Simulation summary

- baddeleyite-type hafnium oxide, F–Ba complex (F(O)–Ba(Hf)), on the O site with 3 Hf neighbours at a mean 2.08 Å, net spin 0 μB at charge +1 and 1 μB at charge 0: DD-r2SCAN + one-dimensional multiphonon theory with HSE06 coupling (remark: one charge is never the lowest (negative U); the host also self-traps holes; from an extrapolated curve; such values missed their lab check badly, and real capture can be far faster) hole capture cross section by direct multiphonon emission at room temperature for the defect in charge state 0 2.5e-17 cm²
- dried amorphous SiO2 surface with strained, exposed Si and a free OH density of 1.4 nm⁻², surface Si atom (bonded to 4 O, and to C of the adsorbate; 1.4 Å below the adsorbate-free surface's top heavy atom) beside intact adsorbed MgCp2, coverage 0.69 per nm²: r2SCAN on r2SCAN+rVV10 geometries (remark: one small patch, and a learned potential made the glass; the surface is metastable, as it has a lower form; partly dissociated, with a bond stretched by over 18%; at best metastable, as a reacted form is lower) ground-state Bader charge of Si 3.13 e, Bader charge of Si with the core hole (hole charge included) 2.89 e